At the DFT (PBEsol) level, BrMn$_2$P (space group P3m1, No. 156) shows a net magnetic moment μ of 0.0 μ_B/atom.
At the DFT-LDA level, the Mn-Ni-Pd compound Mn$_4$Ni$_3$Pd (space group Im$\bar{3}$m, No. 229) (ε$_{biax}$ = +3% in the (111) plane) shows a net magnetic moment μ of 0.0 μ_B/atom.